indium zinc oxide (amorphous, 2 In per 1 Zn), In atom (bonded to 6 O at 2.11 to 2.43 Å), defect-free, melt-quenched sample 4 / r2SCAN (remark: such values missed their lab check, which had only other elements; a learned potential made the glass) / quadrupole coupling C_Q of ¹¹⁵In 213 MHz / field-gradient asymmetry η 0.56
indium zinc oxide (amorphous, 5 In per 1 Zn), In atom (bonded to 6 O at 2.17 to 2.33 Å), defect-free, melt-quenched sample 6 / r2SCAN (remark: such values missed their lab check, which had only other elements; a learned potential made the glass) / quadrupole coupling C_Q of ¹¹⁵In 182 MHz / field-gradient asymmetry η 0.70
amorphous In-Ga-Zn oxide (In:Ga:Zn = 2:3:1), In atom (bonded to 6 O; 3.12 Å from the defect) at an O vacancy holding two H (charge 0; as two H on metals; the missing O was bonded to 1 In and 2 Ga; nearest metals In at 1.9 Å, Ga at 2.0 Å, Ga at 2.5 Å, Ga at 3.2 Å and Ga at 3.6 Å) / r2SCAN (remark: such values missed their lab check, which had only other elements; a learned potential made the glass; includes a lasting rearrangement of the glass) / quadrupole coupling C_Q of ¹¹⁵In -69 MHz / field-gradient asymmetry η 0.81
amorphous In-Ga oxide (In:Ga = 2:1), In atom (bonded to 6 O at 2.02 to 2.57 Å), defect-free, quenched sample 5 / r2SCAN (remark: such values missed their lab check, which had only other elements; a learned potential made the glass) / quadrupole coupling C_Q of ¹¹⁵In -317 MHz / field-gradient asymmetry η 0.75
In<sub>2</sub>O<sub>3</sub> in the amorphous state, In atom (bonded to 6 O; 3.77 Å from the defect) at interstitial H (charge +1; as a hydroxyl; nearest metals In at 2.5 Å, In at 2.6 Å, In at 2.7 Å, In at 2.8 Å and In at 3.0 Å) / r2SCAN (remark: such values missed their lab check, which had only other elements; a learned potential made the glass) / quadrupole coupling C_Q of ¹¹⁵In 138 MHz / field-gradient asymmetry η 0.84
amorphous In-Ga-Zn oxide (In:Ga:Zn = 2:1:3), In atom (with a share of the trapped electrons; neighbours O at 2.10, 2.30, 2.30, 2.39 and 2.43 Å; nearest metal In at 2.73 Å; 1.76 Å from the defect) at an O vacancy with one H 2.2 Å away (charge -1; as H on metal; the missing O was bonded to 1 Ga and 2 Zn; the metals nearest to the vacant site are In at 1.6 Å, In at 1.8 Å, Ga at 2.5 Å, Zn at 2.6 Å and Zn at 3.2 Å) / r2SCAN (remark: such values missed their lab check, which had only other elements; a learned potential made the glass; the structure isn't a minimum in HSE06; metals trap two of the electrons, and in HSE06 such forms are almost never as stable as charge +1; includes a lasting rearrangement of the glass) / quadrupole coupling C_Q of ¹¹⁵In -427 MHz / field-gradient asymmetry η 0.27
amorphous phase of In-Ga-Zn-O with 10:1:1 cation stoichiometry, In atom (bonded to 5 O; to 6 O without the defect; 2.24 Å from the defect) at an O vacancy with one H 2.7 Å away (charge -1; as H on metal; the missing O was bonded to 3 In; the metals nearest to the vacant site are Ga at 1.6 Å, In at 2.1 Å, In at 2.1 Å, In at 2.2 Å and In at 3.9 Å) / r2SCAN (remark: such values missed their lab check, which had only other elements; a learned potential made the glass; it may ionize in a larger cell; metals trap two of the electrons, and in HSE06 such forms are almost never as stable as charge +1) / quadrupole coupling C_Q of ¹¹⁵In -255 MHz / field-gradient asymmetry η 0.85
amorphous phase of In-Ga-Zn-O with 3:2:1 cation stoichiometry, In atom (bonded to 6 O at 2.06 to 2.51 Å), defect-free, melt-quenched sample 6 / HSE06 on r2SCAN geometries (remark: such values missed their lab check, which had only other elements; a learned potential made the glass) / quadrupole coupling C_Q of ¹¹⁵In -174 MHz
indium gallium oxide (amorphous, 1 In per 1 Ga), In atom (bonded to 4 O; to 5 O without the defect; 3.70 Å from the defect) at an O vacancy (charge 0; the missing O was bonded to 1 In and 2 Ga; nearest metals In at 1.3 Å, Ga at 1.6 Å, In at 3.5 Å, Ga at 3.5 Å and Ga at 3.5 Å) / LAK on r2SCAN geometries (remark: such values missed their lab check, which had only other elements; a learned potential made the glass; includes a lasting rearrangement of the glass) / quadrupole coupling C_Q of ¹¹⁵In 257 MHz
amorphous phase of In-Ga-Zn-O with 1:2:1 cation stoichiometry, In atom (bonded to 6 O at 2.15 to 2.30 Å), defect-free, melt-quenched sample 6 / HSE06 on r2SCAN geometries (remark: such values missed their lab check, which had only other elements; a learned potential made the glass) / quadrupole coupling C_Q of ¹¹⁵In 209 MHz
indium gallium oxide (amorphous, 1 In per 2 Ga), In atom (bonded to 5 O at 2.07 to 2.33 Å), defect-free, melt-quenched sample 3 / r2SCAN (remark: such values missed their lab check, which had only other elements; a learned potential made the glass) / quadrupole coupling C_Q of ¹¹⁵In 272 MHz / field-gradient asymmetry η 0.74
amorphous phase of In-Ga-Zn-O with 3:1:1 cation stoichiometry, In atom (bonded to 6 O; 3.37 Å from the defect) at interstitial H (charge -1; as H on metal; nearest metals Zn at 1.6 Å, In at 2.0 Å, In at 2.7 Å, Ga at 3.1 Å and In at 3.4 Å) / r2SCAN (remark: such values missed their lab check, which had only other elements; a learned potential made the glass; usually not the lowest form at this charge) / quadrupole coupling C_Q of ¹¹⁵In -187 MHz / field-gradient asymmetry η 0.26